Calculated properties

When a Cl atom (bonded to Si of the surface) of reacted MoO2Cl2 (split into ClMoO2 (on Si) and Cl (on Si)) on clean Si(111)-(2×2) adatom–rest-atom surface (coverage 0.65 × 10¹⁴ cm⁻²) is calculated with r²SCAN+rVV10 (remark: the real surface's full reconstruction is left out; other products may be lower), the Cl(adsorbate)-Si(surface) bond distance is 2.09 angstrom and the height z (z = 0 at the top heavy atom of the adsorbate-free surface) is 0.9 angstrom.
When one H2 molecule in GeO$_2$ (amorphous) (at the minimum-energy site of one simulation cell, centre 2.91 Å from the closest atom of the guest-free glass, closest contact H···O = 2.69 Å) is calculated with rev-vdW-DF2 on r²SCAN+rVV10 geometries (remark: not checked against measurements; a learned potential made the glass), the incorporation energy E$_{inc}$ (free-gas reference, negative means bound) is -0.11 eV.
We ran HSE06 on Ru at an interstitial site in rhombohedral Bi$_3$SbTe$_6$ (R$\bar{3}$m, No. 166) (ordered alloy) (remark: a lower state may be missing; spin-orbit coupling matters here, and is left out; less sure for a partly filled d or f shell; a charge may not be stable; this method missed its lab check) and found that its (+/2+) charge transition level above the VBM is 0.43 eV, its (+/2+) charge transition level below the CBM is 0.29 eV, its (0/+) charge transition level above the VBM is 0.45 eV and its (0/+) charge transition level below the CBM is 0.26 eV.
When the reaction PF2* → PF* + F* on Al-terminated NiAl(100) is calculated with harmonic transition-state theory on optB88-vdW//rev-vdW-DF2 (remark: the same calculation in rev-vdW-DF2 missed its lab check on barriers; an adsorbate has partly split; further bonds break past the saddle), the decadic logarithm of the forward rate coefficient in s⁻¹ at 200 °C is 12.7, the decadic logarithm of the forward rate coefficient in s⁻¹ at 300 °C is 12.8 and the decadic logarithm of the forward rate coefficient in s⁻¹ at 400 °C is 12.8.
When an O atom (bonded to 2 Ga and 1 Zn; 2.87 Å from the defect) at an O vacancy holding two H (charge 0; as two H on metals; the missing O was bonded to 1 Ga and 3 Zn; nearest metals Zn at 2.0 Å, Ga at 2.2 Å, Zn at 2.3 Å, Zn at 2.3 Å and Ga at 3.3 Å) in amorphous oxide of Ga and Zn in the atomic ratio 1:2 is calculated with LAK on r²SCAN geometries (remark: such values missed their lab check; a learned potential made the glass), the ¹⁷O C_Q is 4.86 MHz.
When CH3O adsorbed on Ru(10-15) precovered with 1.2 dmbd per nm² (1.69 nm² cell, dmbd: 2,3-dimethylbutadiene) is calculated with RPBE//rev-vdW-DF2 (remark: the same calculation in rev-vdW-DF2 missed its lab check on clean surfaces), the formation energy relative to CH$_4$(g), H$_2$O(g) and H$_2$(g) is 0.66 eV.
When Ir incorporated on the As sublattice in monoclinic As$_2$Se$_3$ (P2$_1$/c, No. 14) (4e Wyckoff site, 3 Se neighbours, mean distance 2.43 Å) is calculated with DD-RSH-CAM, the minimum Ir–Se interatomic distance in charge state +2 is 2.43 angstrom, the iridium displacement from the lattice site in the +2 charge state is 0.92 angstrom, the minimum Ir–Se interatomic distance in charge state +1 is 2.41 angstrom, the iridium displacement from the lattice site in the +1 charge state is 0.81 angstrom, the minimum Ir–Se interatomic distance in charge state 0 is 2.42 angstrom and the iridium displacement from the lattice site in the 0 charge state is 0.71 angstrom.
We ran r²SCAN-D4//ωB97X-D3(BJ) on gaseous SbH2(NEt2) (name: (diethylamido)dihydridoantimony) (remark: not checked against measurements) and found that its vertical ionisation energy (VIE) is 7.78 eV.
We ran transition-state theory on r²SCAN+rVV10 on a single Mo adatom at a square-microfacet (A-type) step on the Ag(111) surface (remark: this method missed its lab check on barriers; the adatom is metastable, as it's lower once it enters or rearranges the surface) and found that its Γ$_{hop}$ per path for step descent at 25 °C is 21000 s⁻¹, its Γ$_{hop}$ per path for step descent at 100 °C is 790000 s⁻¹, its Γ$_{hop}$ per path for step descent at 250 °C is 4.9e+07 s⁻¹ and its Γ$_{hop}$ per path for step descent at 400 °C is 4.8e+08 s⁻¹.
When a Ga atom (bonded to 4 O; to 5 O without the defect; 2.27 Å from the defect) at an O vacancy holding one H (charge -1; as H on metal; the missing O was bonded to 2 In and 2 Ga; nearest metals Ga at 1.9 Å, In at 2.1 Å, In at 2.2 Å, Ga at 2.3 Å and Ga at 3.6 Å) in amorphous oxide of In and Ga in the atomic ratio 1:1 is calculated with LAK on r²SCAN geometries (remark: such values missed their lab check; a learned potential made the glass; metals trap two of the electrons, and in HSE06 such forms are almost never as stable as charge +1), the ⁷¹Ga NMR quadrupolar coupling parameter C_Q is 31.9 MHz.
When one O atom captured by the Mo monovacancy in tetragonal MoSi$_2$ (I4/mmm, No. 139) (O in 3-fold Si coordination) is calculated with r²SCAN+rVV10 on rescaled r²SCAN geometries (remark: not checked against measurements), the interstitial O–vacancy binding energy without zero-point correction (positive = attractive) is 3.44 eV and the vacancy trap binding energy for the oxygen interstitial (attraction positive, r2SCAN ZPVE included) is 3.46 eV.
We ran r²SCAN+rVV10 on the ligand transfer F* + SOCl2 → Cl* + SOFCl, which hands Cl to a top Si atom (originally bonded to 3 N and 1 F) on β-Si$_3$N$_4$(0001) surface terminated with 6.0 F and 6.0 NH per nm² (1.50 nm² surface cell) (remark: not checked against measurements) and found that its adsorption energy before reaction (negative if bound) is -0.48 eV, its E$_{rxn}$, isolated reactants to isolated products is 0.61 eV, its reaction energy before product desorption, relative to the separated reactants is 0.29 eV and its desorption energy (E$_{des}$) of the gas-phase product is 0.32 eV.
We ran RPBE on rescaled r²SCAN geometries on a freestanding (101) thin film (t = 1.12 nm) of tetragonal CuAl$_2$ (I4/mcm, No. 140) (18 atomic layers, Al termination top and bottom, bulk-truncated d$_{12}$(Al–Cu) = 0.34 Å, ordered N adatoms (4.3 nm⁻²) on the top face only) (remark: partly reconstructed from the ideal cut) and found that its Fermi-level DOS normalized per conductor atom is 0.378 states/(eV atom).
When GaN(10$\bar{1}$0) with one OH on each top Ga and one H on each top N, after adsorption of 2.0 HF per nm² (0.99 nm² surface cell) is calculated with r²SCAN+rVV10 (remark: a rebuilt layer, which a real surface needn't reach), the n$_{bb}$,broken per simulation cell is 5.
We ran rev-vdW-DF2 on an ordered monolayer of the thiol C4H10S (R-SH → RS* + H*, R = butyl, H* on a surface anion) on bare tetragonal SrTiO3(001), TiO2-ended (remark: not checked against measurements; a small difference, which magnifies errors; at one density or more, protons moved, so the layer isn't quite the equation's product) and found that its energy change per molecule added on taking the packing density from 3.30 to 4.95 per nm² (negative if energy is released) is -1.4 eV.
We ran r²SCAN-D4//ωB97X-D3(BJ) on the gas-phase ligand exchange ScCp2Cl + Al(CH3)3 → Sc(CH3)Cp2 + Al(CH3)2Cl (remark: not checked against measurements) and found that its ΔH$_{rxn}$ at 298 K is 63.5 kJ/mol.